{"compound": "CuCd2GaS4", "space_group": "Pmn21", "system": "on the lattice of CuCd2GaSe4", "method": "M11", "calculated minimum direct band gap [eV]": 6.482, "median optical transition energy E_med [eV]": 11.88}
{"compound": "ScAl2Ga2N5", "space_group": "I-4m2", "system": "+0.5% biaxial strain in the (001) plane", "method": "HSE06", "calculated minimum direct band gap [eV]": 3.712, "E_strain [meV/atom]": 0.437, "avg. in-plane stress (+ = tension) [GPa]": 1.252}
{"compound": "double perovskite Ba₂ZnUO₆", "method": "HSE06", "calculated minimum direct band gap [eV]": 3.632}
{"compound": "monoclinic H₂VO₃", "space_group": "C2/c", "system": "magnetic moments reversed on every other (001) plane", "method": "HSE06+D3(BJ)", "calculated minimum direct band gap [eV]": 3.504, "largest atomic spin magnetic moment [μ_B]": 1.039}